Simulation summary

Q: What does r²SCAN and r²SCAN+rVV10 give for Ag1 Cu2 Se4 Ta1 (P-42m) (remark: signs depend on the cell's orientation)?
A: The electrons' part of the Pockels coefficient (r41) is 0.64 pm/V and the electrons' part of the Pockels coefficient (r63) is 0.58 pm/V.

Q: What does r2SCAN meta-GGA give for La4Cu4O4Se3S (P4mm) (remark: signs depend on the cell's orientation)?
A: The electrons' part of the Pockels coefficient (r51) is -0.05 pm/V, the electrons' part of the Pockels coefficient (r33) is -0.05 pm/V and the electrons' part of the Pockels coefficient (r13) is -0.04 pm/V.